First-principles data

- Li2MgGeTe4 in I-4: HSE12 computed bandgap 2.23 eV
- C20H10N2 in #2, under 6 GPa: DD-RSH-CAM computed bandgap 1.44 eV
- CdMn3Se2Te2 in #160, under 2 GPa: DFT (PBEsol) (remark: not the ground state) computed bandgap 0.00 eV
- ordered Mg0.75Zn0.125Cd0.125Pd in #65: DFT (PBEsol) computed bandgap 0.00 eV
- C4H8N2O2Se in P-1, +1% biaxial strain in the (010) plane, other dimensions held: HSE06+D3 computed bandgap 3.42 eV
- RuIrO4 in #65, [010] axis strained uniaxially by +2%: r2SCAN meta-GGA computed bandgap 0.00 eV
- ordered ZnSe0.2Te0.8 in #8, +3% strain along [001], no Poisson relaxation: DFT (PBEsol) computed bandgap 0.89 eV
- Pt in #166: r²SCAN+rVV10 computed bandgap 0.00 eV; vs experiment: Pt (phase not stated): band gap = 0 eV (a metal, no gap)